trigonal BaMgZn2Al2 (space group P-3m1), neutral Mg vacancy defect, 24-atom supercell by DFT-HSE06 -> density of states within about 0.4 eV of the Fermi energy 0.389 states/eV per atom
hexagonal NbW4CrN6 (space group P-6m2) by DFT-PBEsol (remark: not the ground state) -> density of states within about 0.4 eV of the Fermi energy 0.576 states/eV per atom, spin polarization near E_F 7.21 %, largest atomic spin magnetic moment 0.407 μB
rhombohedral La2AuAl6Ge4 (space group R-3m), neutral Al-on-Ge antisite (site 1 of 2), 52-atom supercell by DFT-r2SCAN -> density of states within about 0.4 eV of the Fermi energy 0.263 states/eV per atom
corundum-type dititanium trioxide (space group R-3c), Cr replacing Ti, 25% Cr-doped by DFT-PBEsol -> density of states within about 0.4 eV of the Fermi energy 0.541 states/eV per atom, spin polarization near E_F 14.28 %, net spin magnetisation per cell 2.308 μB, largest atomic spin magnetic moment 2.116 μB
trigonal Sc3Pd2NiSn3 (space group P31m), In replacing Sn, substituted fraction x = 1/9 by DFT-PBEsol -> density of states within about 0.4 eV of the Fermi energy 0.378 states/eV per atom
trigonal HfMoAs (space group P31m), Sn replacing As (9-fold site), substituted fraction x = 1/9 by r2SCAN+SOC -> density of states within about 0.4 eV of the Fermi energy 0.495 states/eV per atom
PdNb2Te6, Mo replacing Nb in a sheet, substituted fraction x = 1/6 by DFT-r2SCAN -> density of states within about 0.4 eV of the Fermi energy 0.285 states/eV per atom
rhombohedral VTa2NbC4 (space group R3m), neutral Nb vacancy defect, 32-atom supercell by DFT-r2SCAN -> density of states within about 0.4 eV of the Fermi energy 0.335 states/eV per atom
AlB2-type ScB2 (space group P6/mmm), Ga substituting for Sc, 25% Ga by SOGGA -> density of states within about 0.4 eV of the Fermi energy 0.299 states/eV per atom
monoclinic Au3InSbBi (space group P21/m) by DFT-PBEsol -> density of states within about 0.4 eV of the Fermi energy 0.427 states/eV per atom
trigonal CoIn8 (space group P31m) by DFT-HSE06 -> density of states within about 0.4 eV of the Fermi energy 0.381 states/eV per atom
tetragonal Lu2Ni2Sn (space group P4/mbm) by DFT-HSE06 -> density of states within about 0.4 eV of the Fermi energy 0.375 states/eV per atom
γ-titanium monoaluminide (space group P4/mmm), Rh replacing Ti, 25% Rh-doped by DFT-r2SCAN -> density of states within about 0.4 eV of the Fermi energy 0.727 states/eV per atom
rhombohedral In7N2P2Sb3 (space group R3m) by TASK -> density of states within about 0.4 eV of the Fermi energy 0.099 states/eV per atom
tetragonal Ti2WGe2 (space group P4/mbm), Zr replacing Ti, substituted fraction x = 1/12 by DFT-HSE06 -> density of states within about 0.4 eV of the Fermi energy 0.310 states/eV per atom
Sc4CoPd2Zn (space group R-3m) by DFT-r2SCAN -> density of states within about 0.4 eV of the Fermi energy 0.600 states/eV per atom
cubic LiWF6 (space group Fm-3m), Cl replacing F, substituted fraction x = 1/24 by DFT-PBEsol -> density of states within about 0.4 eV of the Fermi energy 0.972 states/eV per atom
trigonal ordered Hf0.5Ti4.5Ge3 (space group P312), C replacing Ge, substituted fraction x = 1/12 by DFT-r2SCAN -> density of states within about 0.4 eV of the Fermi energy 0.680 states/eV per atom
Zr4AuGa (space group P4/mcc), neutral Zr-on-Au antisite, 24-atom cell by DFT-PBEsol -> density of states within about 0.4 eV of the Fermi energy 1.133 states/eV per atom
low-temperature orthorhombic lanthanum copper oxide, Ga replacing Cu, substituted fraction x = 1/4 by DFT-r2SCAN -> density of states within about 0.4 eV of the Fermi energy 0.080 states/eV per atom
Ba2MgRuO6 (space group Fm-3m), Sn substituting for Mg, 1 in 4 by r2SCAN+rVV10 (remark: not the ground state) -> density of states within about 0.4 eV of the Fermi energy 0.247 states/eV per atom, spin polarization near E_F 97.77 %, net spin magnetisation per cell 10 μB, largest atomic spin magnetic moment 1.432 μB
cubic LaScGa2 (space group Fm-3m), neutral H at an interstitial site, 32-atom supercell by DFT-HSE06 -> density of states within about 0.4 eV of the Fermi energy 0.366 states/eV per atom
Sc3SiSe2 (space group C2/c), neutral Sc vacancy (site 2 of 2), 36-atom cell by r2SCAN+D3(BJ)-ATM -> density of states within about 0.4 eV of the Fermi energy 0.249 states/eV per atom
Zr6Ti12O (space group R-3m), neutral H interstitial, 38-atom cell by MGGAC -> density of states within about 0.4 eV of the Fermi energy 0.914 states/eV per atom